An O atom (bonded to 1 In, 1 Ga and 1 Zn; 3.51 Å from the defect) at interstitial H (charge +1; as a hydroxyl; nearest metals In at 2.6 Å, In at 2.7 Å, In at 2.8 Å, Ga at 2.8 Å and Zn at 2.9 Å) in amorphous InGaZnO4 quenched at 270 K/ps was studied in r²SCAN (remark: such values missed their lab check; a learned potential made the glass; includes a lasting rearrangement of the glass), where its ¹⁷O quadrupolar coupling constant C_Q equals 4.60 MHz and its asymmetry parameter of the nuclear quadrupole interaction equals 0.80.